crystal, case, method, remark, length of the shortest hafnium–oxygen bond [Å], longest Hf–O bond length [Å], r(Hf-N) [Å], Hf–Cl bond length to the adsorbate [Å]
"monoclinic HfO2(001) after amination, with bridge-bonded NH2 at 3.8 nm⁻² and bridge-bonded OH at 3.8 nm⁻²", "surface Hf atom (bonded to 5 O and N, and to Cl of the adsorbate; 1.2 Å below the adsorbate-free surface's top heavy atom) beside intact adsorbed BCl3, θ = 0.95 nm⁻²", r2SCAN+rVV10, "the surface is metastable, as it has a lower form", 2.07, 2.19, 2.17, 2.92